Calculated properties

- OH-terminated anatase TiO2(001) (4.7 terminal OH nm⁻²), Ti atom (bonded to 4 Cl, and to O of the surface) of intact adsorbed TiCl4, coverage 0.78 per nm²: PBEsol ΔSCF on r²SCAN+rVV10 geometries (remark: its lab check passed, but had no case like this; the real surface's full reconstruction is left out; a bond of the surface opens; less sure, as electrons probably drifted into a level that the hole pulls down; less sure for a transition metal in a compound) Ti 2p3/2 core-level shift with respect to the substrate line 0.12 eV